Q: What does PET-OMAD-S (machine-learned potential) give for SSeSi (space group #24) (remark: without LO-TO splitting)?
A: The top zone-centre optical mode is 521 cm⁻¹.

Q: What does r2SCAN give for Hf₂O (space group #164) (at the lattice parameters of Ti₂O)?
A: The basal-plane ρλ is 20.66 10⁻¹⁶ Ω m² and the (ρλ)_c is 11.32 10⁻¹⁶ Ω m².

Q: What does HSE06 give for Cd₂CsMg₂P₃ (space group #166)?
A: The mean atomic volume is 25.6 Å³/atom.

Task: estimate the PBEsol result for La2PtTe (space group R-3m) (remark: without LO-TO splitting).
Answer: top zone-centre optical mode 142 cm⁻¹

Q: What does Stillinger-Weber (force field) give for S₂SeTeZn₄ (space group #160)?
A: The shear modulus (VRH average) is 36.09 GPa, the Hill Young's modulus EH is 96.45 GPa, the elastic stiffness coefficient c11 is 170.2 GPa, the elastic stiffness coefficient c12 is 82.84 GPa, the elastic stiffness coefficient c13 is 64.44 GPa and the elastic stiffness coefficient c33 is 132.0 GPa.

Task: estimate the r2SCAN result for Mg3STe2 (space group P-3m1) (+1% biaxial strain in the (10-10) plane) (remark: without LO-TO splitting).
Answer: top zone-centre optical mode 304 cm⁻¹

Q: What does PBEsol give for Co₃S₄Ta (space group #215) (remark: not the ground state; doubtful: the run may have ended in a false, metastable or unconverged electronic or spin state)?
A: The magnetic moment is 0.69 μB/atom.

Q: What does LDA give for HgMgO₂ (space group #166)?
A: The mean atomic volume is 12.8 Å³/atom.

Task: estimate the LMBJ result for Se2S (space group C2).
Answer: computed direct band gap 2.023 eV

Task: estimate the rev-vdW-DF2 result for Ni3Zn3Al (space group R-3m).
Answer: computed band gap 0.00 eV

Q: What does PBEsol+SOC give for AlCaLa₂ (space group #123)?
A: The density of states N(E) averaged over approximately EF ± 0.2 eV is 1.568 states/eV per atom and the average band velocity magnitude at EF is 2.262 10⁵ m/s.

Task: estimate the PET-MAD-S 1.6 (machine-learned potential) result for C₄CaY (space group #65) (under uniaxial strain of +1% in the [001] direction).
Answer: mean atomic volume 14.9 Å³/atom

Task: estimate the PBEsol result for MoPd4 (space group I4/m) (remark: without LO-TO splitting).
Answer: top zone-centre optical mode 220 cm⁻¹

Task: estimate the PET-MAD-S 1.6 (machine-learned potential) result for AgCa₂CuP₂ (space group #187).
Answer: bulk modulus 70 GPa

Task: estimate the mTASK result for Se₆Sn₂Ti (space group #162).
Answer: computed direct band gap 0.683 eV

Task: estimate the HSE06 result for F₆FeLa (space group #225) (biaxially strained by -0.8% in the (110) plane).
Answer: largest single-site spin moment (m_max) 4.283 μB, strain energy per atom 0.969 meV per atom and direction-averaged in-plane stress σip (positive for tension) -1.010 GPa

Task: estimate the PBEsol result for Ti2NiB2 (space group Cmmm).
Answer: mean atomic volume 10.3 Å³/atom

Q: What does PBEsol give for GeRu₃SiZn (space group #139)?
A: The length of lattice vector a is 4.176 angstrom, the unit cell dimension c is 17.90 angstrom, the theoretical density is 9.986 g/cm³ and the avg. NN distance rNN is 2.517 angstrom.

Q: What does PET-OMAD-S (machine-learned potential) give for AlAsHNa (space group #186) (under uniaxial strain of +2% in the [112̄0] direction)?
A: The mean atomic volume is 18.7 Å³/atom.

Q: What does PBEsol give for Cu₂Te₃Zr (space group #12) (under 6 GPa)?
A: The density of states N(E) averaged over approximately EF ± 0.4 eV is 0.189 states/eV per atom.

Task: estimate the SOGGA result for BeCu₂GeS₄ (space group #121).
Answer: mean atomic volume 16.6 Å³/atom

Q: What does SOGGA11 give for In₂Sn (space group #12)?
A: The mean atomic volume is 27.6 Å³/atom.

Task: estimate the r2SCAN result for Co₂Sb₂TaV (space group #115).
Answer: E_f -0.22 eV atom⁻¹

Task: estimate the HISS result for MgSSeTeZn₂ (space group #5).
Answer: computed band gap 2.85 eV